[rev-vdW-DF2//r2SCAN+rVV10] OH-terminated SiO2(101) (α-cristobalite, single silanols, 4.9 OH nm⁻²), etch step (*O)3Si(CF3) + HF(g) → (*O)3SiF + CHF3(g) (HF replacing CF3), 1.63 nm² cell (remark: r2SCAN+rVV10 missed its lab check on barriers): E_act (adsorbed reactants → TS) = 2.33 eV, relative TS energy (separated reactants = 0) = 1.72 eV, energy barrier for the back reaction from the adsorbed product complex = 3.65 eV
[HSE06-D3(BJ)//r2SCAN+rVV10] otherwise H-terminated Si(110), reaction SiCl3* + H* → SiCl2* + HCl(g) (elimination from an adsorbed fragment; the group's Cl leaves with the other site's H, and its Si atom bonds to that site) at two bonded surface atoms (Si-SiCl3 and Si-H), 1.25 nm² cell (remark: not checked against measurements): Ea = 3.05 eV, back-reaction barrier from the surface-bound products = 0.77 eV